DFT results

crystal & symmetry & case & method & result \\
\hline
SnSi$_{5}$Ge$_{6}$ & Pm, #6 & +3.6% shear strain between [010] and [100] & HSE06 & calculated direct gap E$_{g}$,dir 0.868 eV \\
Fe2Ni & I4/mmm & - & PBE & volume 11.5 Å³ per atom \\